InGaZnO4 in P2/m, No. 10, (Sn_In–V_Zn) defect complex, Ga and Zn ordered in rows, charge 0, spin 1/2, on the In site with 6 O at a mean 2.19 Å, about C1 symmetry, nucleus: Ga with 4 O at 1.82 to 1.89 Å, 2.41 Å from the atom with the most spin | r²SCAN on HSE06 geometries (remark: this charge is never the stable one; the isotropic part lacks core polarization; in a test radical the isotropic part was over 25% off the all-electron value) | isotropic hf interaction constant a of ⁶⁹Ga: -54.3 MHz | axial hyperfine coupling constant b of ⁶⁹Ga (with A∥ = a + 2b): 0.96 MHz